DFT results

| crystal | space group | system | theory | remark | result |
|---|---|---|---|---|---|
| rock salt zirconium monocarbide | - | dilute Cu impurity | r²SCAN | it replaces C; with a chemical potential of -1.29 eV for the replaced atom | heat of solution with respect to the pure elemental solute 1.91 eV |
| Zr2Co2In | #127 | dilute Mn impurity | r²SCAN | it replaces Co; with a chemical potential of -0.11 eV for the replaced atom | heat of solution with respect to the pure elemental solute 0.42 eV |
| distrontium rhodate | #139 | dilute Si impurity | r²SCAN | it replaces Rh; with a chemical potential of -1.28 eV for the replaced atom | heat of solution with respect to the pure elemental solute -7.27 eV |
| CoRu | Pmma | dilute Sn solute | r²SCAN | it replaces Ru; with a chemical potential of 0.0 eV for the replaced atom | heat of solution with respect to the pure elemental solute 0.35 eV |
| D03 Fe3Co | #225 | dilute Cu impurity | r²SCAN | it replaces Fe; with a chemical potential of -0.02 eV for the replaced atom | heat of solution with respect to the pure elemental solute 0.50 eV |
| delta-Sb2Te | - | dilute Mn impurity | r2SCAN+rVV10 | it replaces Sb; with a chemical potential of 0.0 eV for the replaced atom | heat of solution with respect to the pure elemental solute -1.04 eV |
| WC-type niobium mononitride | - | dilute Rh impurity | r²SCAN | it replaces Nb; with a chemical potential of -1.63 eV for the replaced atom | heat of solution with respect to the pure elemental solute 2.38 eV |
| rock salt vanadium mononitride | - | dilute substitutional barium on the vanadium site | r²SCAN | with a chemical potential of -1.42 eV for the replaced atom | heat of solution with respect to the pure elemental solute 5.68 eV |
| chromium monogermanide | #198 | dilute Se impurity | r²SCAN | it replaces Ge; with a chemical potential of 0.0 eV for the replaced atom | heat of solution with respect to the pure elemental solute -0.03 eV |
| L10 iron platinum | #123 | dilute P impurity | r²SCAN | it replaces Fe; with a chemical potential of -0.43 eV for the replaced atom | heat of solution with respect to the pure elemental solute 0.06 eV |
| skutterudite LaRu4Sb12 | - | dilute Pd impurity | r²SCAN | it replaces Ru; with a chemical potential of -0.98 eV for the replaced atom | heat of solution with respect to the pure elemental solute -1.88 eV |
| Zr3Zn3N | #227 | dilute Si impurity | r²SCAN | it replaces Zn; with a chemical potential of -0.44 eV for the replaced atom | heat of solution with respect to the pure elemental solute -0.93 eV |
| D024 TiPd3 | P63/mmc | dilute Si solute | r²SCAN | it replaces Ti; with a chemical potential of -2.16 eV for the replaced atom | heat of solution with respect to the pure elemental solute -1.05 eV |
| lanthanum aluminum germanide | #109 | dilute As impurity | r²SCAN | it replaces Ge; with a chemical potential of -1.18 eV for the replaced atom | heat of solution with respect to the pure elemental solute -1.39 eV |
| SmRhSn | #189 | dilute Mn impurity | r²SCAN | it replaces Sn; with a chemical potential of -1.19 eV for the replaced atom | heat of solution with respect to the pure elemental solute 0.07 eV |
| molybdenum hemicarbide | #162 | dilute Sn impurity | r²SCAN | it replaces Mo; with a chemical potential of -0.02 eV for the replaced atom | heat of solution with respect to the pure elemental solute 2.86 eV |
| NiZnSb | F-43m | dilute Al solute | r²SCAN | it replaces Zn; with a chemical potential of -0.22 eV for the replaced atom | heat of solution with respect to the pure elemental solute -0.77 eV |
| Ru2B3 | #194 | dilute substitutional zirconium on the ruthenium site | r²SCAN | with a chemical potential of -0.76 eV for the replaced atom | heat of solution with respect to the pure elemental solute 0.65 eV |
| CaNi4Sn2 | I4/mcm | dilute Si solute | r²SCAN | it replaces Sn; with a chemical potential of -0.72 eV for the replaced atom | heat of solution with respect to the pure elemental solute -1.23 eV |
| β-Mn-type Mo3Al2C | - | dilute P impurity | r²SCAN | it replaces C; with a chemical potential of -0.12 eV for the replaced atom | heat of solution with respect to the pure elemental solute -0.33 eV |
| titanium aluminium carbide 312 | #194 | dilute Cu impurity | r²SCAN | it replaces Al; with a chemical potential of -0.78 eV for the replaced atom | heat of solution with respect to the pure elemental solute 0.75 eV |
| V3GeN | #63 | dilute Si impurity | r²SCAN | it replaces Ge; with a chemical potential of -0.23 eV for the replaced atom | heat of solution with respect to the pure elemental solute -0.72 eV |
| HfPdSb | #62 | dilute Ba impurity | r²SCAN | it replaces Hf; with a chemical potential of -0.6 eV for the replaced atom | heat of solution with respect to the pure elemental solute -0.12 eV |
| Ti2AlC MAX phase | #194 | dilute Ag impurity | r²SCAN | it replaces Al; with a chemical potential of -0.83 eV for the replaced atom | heat of solution with respect to the pure elemental solute 0.57 eV |
| white tin (elemental tin) | - | dilute Ir impurity | r²SCAN | it replaces Sn | heat of solution with respect to the pure elemental solute 0.15 eV; volume change -14.3 Å³ per solute atom |
| hexagonal vanadium disilicide | - | dilute Sb impurity | r²SCAN | it replaces Si; with a chemical potential of -0.29 eV for the replaced atom | heat of solution with respect to the pure elemental solute 1.91 eV |
| hexagonal close-packed zirconium | - | dilute Mo impurity | r²SCAN | it replaces Zr | heat of solution with respect to the pure elemental solute 1.31 eV; enthalpy of solution at saturation 1.50 eV; volume change -9.7 Å³ per solute atom; μ_solute 0.9 μ_B; vacancy–solute binding energy at the most strongly binding neighbor site 0.27 eV |
| β-dimolybdenum nitride | - | dilute substitutional niobium on the molybdenum site | r²SCAN | with a chemical potential of 0.0 eV for the replaced atom | heat of solution with respect to the pure elemental solute -1.19 eV |
| cubic SrNbO3 | - | dilute Al impurity | r²SCAN | it replaces Nb; with a chemical potential of -0.12 eV for the replaced atom | heat of solution with respect to the pure elemental solute -1.71 eV |
| Nb3Te4 | #176 | dilute Mn impurity | r2SCAN+rVV10 | it replaces Nb; with a chemical potential of -0.65 eV for the replaced atom | heat of solution with respect to the pure elemental solute 0.17 eV |
| TiTaN2 | #123 | dilute Si impurity | r²SCAN | it replaces Ta; with a chemical potential of -1.56 eV for the replaced atom | heat of solution with respect to the pure elemental solute 0.44 eV |
| molybdenum monophosphide | #187 | dilute Sr impurity | r²SCAN | it replaces Mo; with a chemical potential of -1.16 eV for the replaced atom | heat of solution with respect to the pure elemental solute 2.39 eV |